O2 as a molecular interstitial in a low-density model of amorphous InGaZnO4 at 5.53 g/cm³, charge -1, as a superoxide ion, with O bonded to In at 2.41 Å, and O bonded to Zn at 2.03 Å, Zn at 2.20 Å by DFT-r2SCAN (remark: a learned potential made the glass) => d_O–O 1.326 Å, ω_max of the defect (harmonic, host fixed) 1176 1/cm, mean QTAIM charge of those O atoms -0.39 e